2H-aluminum nitride, Ca_{Al}-B_{Al} associate, charge +1, spin 1, about C1 symmetry, nucleus: Al with 4 N at 1.86 to 1.91 Å, 4.52 Å from the atom with the most spin by HSE06 hybrid DFT (remark: the isotropic part lacks core polarization) -> isotropic hyperfine parameter a for ²⁷Al -14.0 MHz, axial part b of the aluminum-27 hyperfine interaction (A∥ = A_iso + 2b) 0.50 MHz